Simulation summary

Formula, Symmetry, Theory, Remark, Result
Sr2SnSiO6, P21, r²SCAN, -, mh* (harmonic average over directions) 3.100 m0; highest Γ-point phonon frequency of the simulation cell 995.0 cm-1
Tl2PbGeBr6, R3, GLLB-SC, -, mh* (harmonic average over directions) 0.392 m0
CsLiMgTe2, I-4m2, LDA, -, mh* (harmonic average over directions) 1.041 m0
TlPN2, Fd-3m, HSE06, doubtful, mh* (harmonic average over directions) 0.695 m0
MgCd3Hg2S6, P3m1, r2SCAN+D3(BJ)-ATM+SOC, -, mh* (harmonic average over directions) 0.436 m0
SrCa2NSb, P4/mmm, mBEEF, -, mh* (harmonic average over directions) 0.251 m0
InGa2Al2N5, Imm2, LDA, -, mh* (harmonic average over directions) 0.527 m0
BaSnSSe, Pmm2, r²SCAN, -, mh* (harmonic average over directions) 0.192 m0
RbGaBr2Cl, P-1, LDA, doubtful, mh* (harmonic average over directions) 1.797 m0
Te3SeO8, Pm, HSE06+D3(BJ), -, mh* (harmonic average over directions) 1.283 m0; highest Γ-point phonon frequency of the simulation cell 891.9 cm-1
Cd4Mg2STe5, P3m1, r2SCAN+D3(BJ)-ATM, -, mh* (harmonic average over directions) 0.324 m0
TaNiGa, F-43m, optB88-vdW, doubtful: the gap is so narrow that the bands may be inverted, mh* (harmonic average over directions) 0.166 m0
Tl2ZrCl4I2, C2/m, rSCAN, -, mh* (harmonic average over directions) 0.797 m0
Be2Zn3CdS4Te2, P1, PBEsol, doubtful, mh* (harmonic average over directions) 0.484 m0
Ag2Al2Se3Te, C2, optB86b-vdW, -, mh* (harmonic average over directions) 0.320 m0
Tl2PdClBr3, Amm2, PBEsol, -, mh* (harmonic average over directions) 0.458 m0; Hill-averaged shear modulus GH 8.11 GPa; E_Hill 20.89 GPa; polycrystalline Poisson's ratio ν (Hill average) 0.288; longitudinal sound speed in the polycrystalline material 2.157 km s⁻¹; vt (polycrystal) 1.177 km s⁻¹
LiZrNO, P-6m2, rMS-RPBEl, -, mh* (harmonic average over directions) 1.281 m0
CsRb3AuICl2, Pm, TM, doubtful, mh* (harmonic average over directions) 1.870 m0
NaInS2, P-3m1, PBEsol, -, mh* (harmonic average over directions) 0.683 m0; Hill-averaged shear modulus GH 27.22 GPa; E_Hill 69.35 GPa; C11 105.2 GPa; C12 41.19 GPa
LaTlS2, R3m, vdW-DF2, -, mh* (harmonic average over directions) 0.563 m0
Ba2PI, P-3m1, PBEsol, doubtful, mh* (harmonic average over directions) 1.737 m0
gallium orthotantalate, Cmmm, SG4, -, mh* (harmonic average over directions) 1.769 m0; Hill-averaged shear modulus GH 99.95 GPa; E_Hill 257.7 GPa; polycrystalline Poisson's ratio ν (Hill average) 0.289; longitudinal sound speed in the polycrystalline material 6.506 km s⁻¹
ScBa2TaO6, Amm2, PBEsol, doubtful, mh* (harmonic average over directions) 1.672 m0
Ba3Mg3AsN2H3, R3, LAK, doubtful, mh* (harmonic average over directions) 1.605 m0